According to DFT-HSE06, Zn on Ga's site next to interstitial Li in beta-Ga2O3 (C2/m) (charge +1, spin 1/2, on the Ga site with 4 O at a mean 1.84 Å, about C1 symmetry, nucleus: Ga with 6 O at 1.92 to 2.08 Å, 2.01 Å from the atom with the most spin) (remark: the isotropic part lacks core polarization) has an isotropic hf interaction constant a of ⁶⁹Ga of -49.5 MHz and a dipolar hyperfine coupling T(⁶⁹Ga) (A∥ = A_iso + 2T) of -0.19 MHz.
According to DD-PBE0 on HSE06 geometries, a complex of Fe replacing Ga and Al replacing Ga in wurtzite gallium mononitride (P6₃mc, hexagonal) (charge 0, spin 5/2, about C1 symmetry, nucleus: Ga with 4 N at 1.95 Å, 3.2 Å from the atom with the most spin) (remark: the isotropic part lacks core polarization) has an isotropic hf interaction constant a of ⁶⁹Ga of 7.13 MHz and a dipolar hyperfine coupling T(⁶⁹Ga) (A∥ = A_iso + 2T) of 1.00 MHz.
At the DD-PBE0 on HSE06 geometries level, interstitial W in zinc-blende GaAs (F-43m) (charge +1, spin 1/2, about C3v symmetry, nucleus: Ga with 4 As at 2.44 to 2.46 Å, 4.73 Å from the atom with the most spin, mean of 3 alike) (remark: the isotropic part lacks core polarization) shows an isotropic hf interaction constant a of ⁶⁹Ga of 23.6 MHz and a dipolar hyperfine coupling T(⁶⁹Ga) (A∥ = A_iso + 2T) of 1.59 MHz.